According to optB88-vdW//rev-vdW-DF2, cyclo[CCHCHCHCH] adsorbed on Al/Cu-terminated θ-CuAl2(101) (remark: the same calculation in rev-vdW-DF2 missed its lab check) has a formation energy with CH₄(g) and H₂(g) as reference states of 5.65 eV. At the PBEsol on HSE06 geometries level, a beryllium atom occupying a gallium lattice site next to a beryllium atom occupying a gallium lattice site (BeGa–BeGa) in beta-gallium(III) oxide (charge -1, spin 1/2, on the Ga site with 4 O at a mean 1.84 Å and the Ga site with 4 O at a mean 1.84 Å, about Cs symmetry, nucleus: Ga with 6 O at 1.92 to 2.21 Å, 4.41 Å from the atom with the most spin, mean of 2 alike) (remark: the isotropic part lacks core polarization) shows a ⁶⁹Ga isotropic hyperfine coupling of -5.25 MHz and an anisotropic part (A∥ − a_iso)/2 of the ⁶⁹Ga hyperfine interaction of 0.65 MHz. At the r2SCAN level, Er on Si's site in ZrSiO4 (space group I41/amd) (remark: this charge state isn't settled) shows an erbium Bader net charge at a total defect charge of +3 of 2.11 e, an erbium Bader net charge at a total defect charge of +2 of 2.13 e and an erbium Bader net charge at a total defect charge of -1 of 2.12 e. At the r2SCAN+rVV10//rev-vdW-DF2 level, iodine transfer from adsorbed SiI₂ to the Si-terminated (101̄1) surface of hexagonal MoSi₂ to form adsorbed SiI (remark: not checked against measurements; the surface itself rearranges) shows a ΔE of reaction with adsorbates at infinite separation of -0.72 eV. According to ωB97M-V/SMD//B3LYP-D4, the intermediate in the aqueous oxidation of the Si-Si bond of SiH(OH)-SiH2 in the ring SiH(OH)(SiH2)3 (a cluster model of amorphous silicon) by H2O2 (3 further explicit waters, etchant at 1 mol/L, multistep oxidation; at this point: adduct) has a Wiberg bond order between the central Si and the leaving Si of 0.88, an IAO charge on the central Si atom of 0.86 e and an IAO atomic charge on the departing Si atom of 0.12 e. At the r2SCAN+rVV10 level, WZ Zn₀.₆₇Mg₀.₃₃O(0001) between (0001)-oriented hafnium plates with no voltage across them (8 cation layers, zigzag-chain ordered alloy, hcp Hf lattice-matched to the film, monodomain, layer 1 at the interface at the tail of P) (remark: not checked against measurements; an interface reacted) shows a layer-averaged cation Bader charge (cation layer 7) of 0.90 e and a layer-averaged cation Bader charge (cation layer 8) of 0.05 e. According to HSE06 on r2SCAN geometries, an O atom (bonded to 4 In; 2.78 Å from the defect) at an O vacancy (charge +2; the missing O was bonded to 2 In and 2 Zn; nearest metals Zn at 2.1 Å, In at 2.4 Å, Zn at 2.5 Å, In at 2.7 Å and In at 3.2 Å) in amorphous In-Zn-O with In:Zn = 2:1 (remark: such values missed their lab check; a learned potential made the glass; the sign means little, as η is near 1) has a ¹⁷O quadrupole coupling constant (C_Q) of -1.83 MHz. At the LAK on r2SCAN geometries level, an O atom (bonded to 2 In and 2 Zn; 2.59 Å from the defect) at interstitial H (charge -1; as H on metal; nearest metals In at 1.8 Å, In at 1.9 Å, Zn at 2.7 Å, Zn at 3.4 Å and In at 3.4 Å) in amorphous In-Ga-Zn oxide (In:Ga:Zn = 5:1:3) (remark: such values missed their lab check; a learned potential made the glass; usually not the lowest form at this charge; includes a lasting rearrangement of the glass) shows a ¹⁷O quadrupole coupling constant (C_Q) of -0.79 MHz. At the ωB97M-V//ωB97X-D3(BJ) level, the gas-phase conversion of Ta(CH₃)(OH)₂Cl₂ to Ta(OH)₃Cl₂ via protonolysis by H₂O with release of CH₄ shows an Eckart transmission coefficient for the highest-energy transition state at 100 °C of 2.9, an Eckart transmission coefficient for the highest-energy transition state at 200 °C of 1.9, an Eckart transmission coefficient for the highest-energy transition state at 300 °C of 1.6 and an Eckart transmission coefficient for the highest-energy transition state at 400 °C of 1.4. At the ωB97M-V//ωB97X-D3(BJ) level, the gas-phase adduct of Sn(OH)₂Cl₂ with H₂O preceding protonolysis to Sn(OH)₃Cl and HCl (spin-zero state) (remark: not checked against measurements) shows a relative enthalpy ΔH at 298 K (isolated reactants taken as zero) of -55.3 kJ mol⁻¹. According to rev-vdW-DF2, the reaction AlF* + H* → Al* + HF* on Al/Ru-terminated RuAl(110) (remark: this method missed its lab check; the top lies below the separated reactants or products) has an E_a relative to separately adsorbed reactants of 2.26 eV. According to r2SCAN, an O atom (neighbours Ga at 1.86 Å (which has 5 O), Ga at 1.91 Å (4 O), Ga at 1.97 Å (6 O); 2.93 Å from the defect) at an O vacancy with one H 3.3 Å away (charge 0; as H on metal; the missing O was bonded to 3 Ga; the metals nearest to the vacant site are Ga at 1.4 Å, Ga at 1.8 Å, Ga at 2.2 Å, Ga at 3.2 Å and Ga at 3.6 Å) in amorphous In-Ga oxide (In:Ga = 1:5) (remark: not checked against measurements; a learned potential made the glass; this form is never the stable one in HSE06) has a Fermi contact coupling A_iso of ¹⁷O of -41.9 MHz, a smallest-magnitude principal value of the ¹⁷O hyperfine tensor of -28.8 MHz, a ¹⁷O hyperfine principal value (intermediate in magnitude) of -28.9 MHz and a ¹⁷O HFC tensor principal value of greatest magnitude of -67.9 MHz. According to r2SCAN+rVV10, rock-salt MgO with 2 Sc for Mg and 2 Li for Mg in 16 formula units (lowest arrangement found, stress-free, space group C2/m, pseudocubic axes a ≤ b ≤ c) (remark: not checked against measurements) has an a of 4.191 Å, a lattice constant b of 4.225 Å, a cell parameter along the c axis of 4.225 Å, a formula unit volume V_fu of 18.70 Å³ and a maximum lattice angle deviation from 90° of 0.1 degrees. According to HSE06, a zinc substitutional next to chromium at an interstitial site (Zn_Si–Crᵢ) in Si (silicon) (charge -1, spin 5/2, about C3v symmetry, nucleus: Cr with 1 Zn at 2.48 Å and 9 Si at 2.51 to 2.78 Å, part of the defect and with the most spin) (remark: transition-metal guests' couplings missed their lab check; the orbital term is left out, and may be large) has a ⁵³Cr principal hyperfine coupling constant (smallest in magnitude) of 16.0 MHz, an intermediate-magnitude principal HFCC A_ii(⁵³Cr) of 16.2 MHz, a largest-magnitude principal HFCC A_ii(⁵³Cr) of 16.2 MHz and a core-polarization correction to the Fermi-contact hyperfine coupling of chromium-53 of 42.2 MHz. According to LC-ωPBE-D3(BJ)/SMD//B3LYP-D4, the Ge(GeH₃)₂(OH)-GeH₃ germanium cluster model with its Ge-Ge bond oxidized by H₂O₂ and HCl in aqueous solution (one-step oxidation by 1 molar preassociated etchant with 3 added explicit waters) (remark: this method missed its lab check; ωB97M-V's barriers for Ge and SiGe are far above those from measured etch rates) has an overall free-energy barrier ΔG‡ (25 °C, largest climb from the reactants or any earlier minimum) of 144.0 kJ mol⁻¹ and a log10 k (Eyring, per bond, k in s⁻¹, 25 °C, 1 M preassociated etchant) of -12.4. At the r2SCAN ΔSCF on HSE06 geometries level, a Si atom (bonded to 1 F at 1.63 Å, 1 O at 1.65 Å, 1 Si at 2.35 Å and 1 Ge at 2.43 Å; bonded to the added F; 0.3 Å into the Si0.75Ge0.25 from the Si0.75Ge0.25/SiO2 interface at the channel's upper face) at an O vacancy with added 2 F (charge 0; 0.2 Å into the Si0.75Ge0.25 from the Si0.75Ge0.25/SiO2 interface at the channel's upper face) in a stack of Si₀.₇₅Ge₀.₂₅(001) channel strained to Si with HfO₂/SiO₂ as gate dielectric (remark: atoms' shifts narrowly missed their lab check; one small model of the interface; the alloy is an ordered stand-in; the frozen core made Si's shifts 12% too large in test molecules) shows a Si 2p XPS chemical shift relative to the average binding energy inside defect-free Si₀.₇₅Ge₀.₂₅ of 2.25 eV. According to harmonic transition-state theory on RPBE//rev-vdW-DF2, the reaction N2H4* → NH2NH* + H* on Ru(0001) precovered with 1.3 dmpd per nm² (1.59 nm² cell, dmpd: 2,4-dimethylpentadienyl) has a lg(k_fwd/s⁻¹) at 200 °C of 6.5, a lg(k_fwd/s⁻¹) at 300 °C of 7.8, a lg(k_fwd/s⁻¹) at 400 °C of 8.6 and a log10 of the reverse rate coefficient in s⁻¹ per surface site at 300 °C, for unit coverages of the reacting species of 1.9. At the r2SCAN-D4//ωB97X-D3(BJ) level, an intermediate of the gas-phase silylation Ir(acac)(cod) + SiH2Cl2 → Ir(SiHCl2)(cod) + Hacac (singlet, whose only reacting bonds are the old Ir-O and the new Ir-Si; Hacac: acetylacetone (enol), acac: acetylacetonate, cod: 1,5-cyclooctadiene) (remark: not checked against measurements) shows a relative enthalpy ΔH at 298 K (isolated reactants taken as zero) of -77.5 kJ mol⁻¹. At the PBEsol on r2SCAN+rVV10 geometries level, a w-Al₀.₆₇Sc₀.₃₃N(0001) capacitor (Mo(110) electrodes, shorted, V = 0) (8 cation planes thick, ordered alloy with zigzag chains of the rarer cation, at +2% biaxial strain, bcc Mo strained to fit the film, abrupt single-domain model) (remark: not checked against measurements; the electrode is strained by up to 5.7%) shows an E_⊥ in the film (normal to the film plane, negative if opposing P) of 1.3 MV/cm. According to r2SCAN+rVV10, an isolated Ni adatom at the A-type step (square microfacet) of Hf(0001) (remark: this method missed its lab check on metal adatoms; the program warned about an electronic state; the slab's magnetism may be an artefact) has an adsorption energy at the step foot, relative to the free atom (negative = bound) of -5.610 eV. At the r2SCAN+rVV10 level, an MIM capacitor of t-phase (P42/nmc) ZrO₂ (100) with its Ta-terminated TaN(111) top and bottom electrodes shorted (8 cation planes thick, clamped to the polar phase's lattice, pseudocubic indices, fourfold axis in the plane along the polar phase's long axis, rock-salt TaN strained to fit the film, abrupt single-domain model, planes counted from an interface, mean of both sides) (remark: not checked against measurements; an electrode reconstructed) shows a g(E_F) for cation layer 1 of 0.225 per eV per cation, a g(E_F) for cation layer 2 of 0.022 per eV per cation, a g(E_F) for cation layer 3 of 0.00185 per eV per cation and a g(E_F) for cation layer 4 of 0.000215 per eV per cation. At the HSE06 on r2SCAN geometries level, an O atom (bonded to 3 Ga; 2.72 Å from the defect) at an O vacancy holding one H (charge -1; as H on metal; the missing O was bonded to 3 Ga; nearest metals Ga at 1.5 Å, Ga at 1.5 Å, Ga at 1.8 Å, Ga at 3.3 Å and Ga at 3.5 Å) in amorphous Ga-Zn-O with Ga:Zn = 5:1 (remark: such values missed their lab check; a learned potential made the glass; metals trap two of the electrons) shows a ¹⁷O quadrupole coupling constant (C_Q) of 5.72 MHz. According to PBEsol on HSE06 geometries, an O vacancy (charge 0; 0.3 Å into the amorphous Si3N4 from the interface; nearest its centre are Si at 1.2 Å, Si at 1.5 Å and O at 2.0 Å) in a stack of layer of SiO₂ on top of Si₃N₄ (remark: atoms' shifts narrowly missed their lab check; one small model of the interface) has a change in Si 2p binding energy on introducing the defect (initial-state model, single-atom value, highest among 3 kinds of site 3.5 Å from the defect centre) of 0.07 eV, a defect-induced N 1s BE shift in the initial-state approximation (one atom, 3.5 Å from the defect center) of -0.03 eV, a defect-induced Si 2p BE shift in the initial-state approximation (one atom, 3.6 Å from the defect center) of 0.14 eV, a defect-induced Si 2p BE shift in the initial-state approximation (one atom, 3.7 Å from the defect center) of -0.07 eV and a defect-induced O 1s BE shift in the initial-state approximation (one atom, 3.7 Å from the defect center) of -0.02 eV. At the r2SCAN molecular dynamics level, the recoil ejection of NH2 from the surface of (101̄0) surface of AlN with one NH₂ bonded to each surface Al and one H bonded to each surface N (0.93 nm² cell, 0 K, one simulation of a 5.448 eV kick along the outward normal to the whole NH₂ unit, which is anchored by 1 N-Al bond and whose N sits 0.77 Å below the top atom) shows a force on the NH₂ group directed back towards the surface at 6.89 fs of 3.30 eV/Å, a force on the NH₂ group directed back towards the surface at 14.95 fs of 2.74 eV/Å, a force on the NH₂ group directed back towards the surface at 25.42 fs of 1.91 eV/Å, a force on the NH₂ group directed back towards the surface at 38.92 fs of 0.68 eV/Å, a force on the NH₂ group directed back towards the surface at 55.42 fs of 0.32 eV/Å and a force on the NH₂ group directed back towards the surface at 73.42 fs of 0.26 eV/Å.